First-principles data

wurtzite zinc(II) oxide, platinum replacing zinc, charge -1, spin 1/2, about Cs symmetry, nucleus: Zn with 4 O at 1.98 to 1.99 Å, 2.85 Å from the atom with the most spin, mean of 2 alike
functional: hybrid DFT (HSE06)
remark: the isotropic part lacks core polarization
⁶⁷Zn principal hyperfine coupling constant (smallest in magnitude): -3.97 MHz
intermediate-magnitude principal value of the ⁶⁷Zn hyperfine tensor: -6.26 MHz
largest-magnitude principal value of the ⁶⁷Zn hyperfine tensor: -8.43 MHz